{"compound": "niobium palladium phosphide Nb5Pd4P4", "space_group": "I4/m, no. 87", "system": "r2SCAN lattice parameters and atomic positions", "method": "LAK + Boltzmann transport with a constant mean free path", "remark": "the same calculation in r2SCAN missed its lab check", "ordinary Hall coefficient for B ∥ a and ωcτ ≪ 1 at 295 K (RH < 0 for electrons) [×10⁻¹⁰ m³/C]": 0.946, "weak-field ordinary Hall constant at 295 K for a c-axis field (positive if hole-like) [×10⁻¹⁰ m³/C]": 7.76, "orientationally averaged weak-field ordinary Hall coefficient at 295 K [×10⁻¹⁰ m³/C]": 3.22}
{"compound": "diamond cubic silicon", "system": "point defect Re_Si, charge +1, spin 1, about Td symmetry, nucleus: Re with 4 Si at 2.41 Å, part of the defect and with the most spin", "method": "PBEsol on HSE06 geometries", "remark": "transition-metal guests' couplings missed their lab check; another electronic state than HSE06's; not a gapped ground state in this method; the orbital term is left out, and may be large", "isotropic ¹⁸⁷Re hyperfine coupling a [MHz]": -45.5, "axial ¹⁸⁷Re hyperfine coupling b (A∥ = a + 2b) [MHz]": 0.00}